* HgZn$_4$S$_3$Se$_2$ (Imm2), biaxially strained by +1.2% in the (100) plane: PET-OMat-S (machine-learned potential) ΔE vs. the undeformed cell 2.311 meV per atom, avg. in-plane stress (+ = tension) 1.330 GPa
* In5Ga3Te4Se4 (P3m1), -0.5% biaxial strain in the (0001) plane: r²SCAN+D3(BJ) ΔE vs. the undeformed cell 0.430 meV per atom, avg. in-plane stress (+ = tension) -0.403 GPa
* Fr$_2$PdF$_5$ (P4/mmm), biaxially strained by -1% in the (001) plane: PET-MAD-S 1.6 (machine-learned potential) ΔE vs. the undeformed cell 0.568 meV per atom, avg. in-plane stress (+ = tension) -0.418 GPa
* KClF6 (R-3m), +0.8% biaxial strain in the (11-20) plane: DFT-PBEsol ΔE vs. the undeformed cell -0.218 meV per atom, avg. in-plane stress (+ = tension) 0.245 GPa
* ZrSeS (P$\bar{4}$m2), +1% [100] uniaxial strain: GFN1-xTB (tight binding) ΔE vs. the undeformed cell 0.263 meV per atom, uniaxial stress (tension positive) 0.353 GPa
* BaCu2O2 (I41/amd), +3% biaxial strain in the (110) plane: PET-OMAD-S (machine-learned potential) ΔE vs. the undeformed cell 8.847 meV per atom, avg. in-plane stress (+ = tension) 2.813 GPa
* CaLa2RhO6 (R-3), -2.25% biaxial strain in the (0001) plane: DFT (r2SCAN) (remark: doubtful) ΔE vs. the undeformed cell 11.10 meV per atom
* Ba$_4$Ta$_2$O$_9$ (P6$_3$/m), -1.2% [1$\bar{1}$00] uniaxial strain: SevenNet-l3i5 (machine-learned potential) ΔE vs. the undeformed cell 0.805 meV per atom, uniaxial stress (tension positive) -1.151 GPa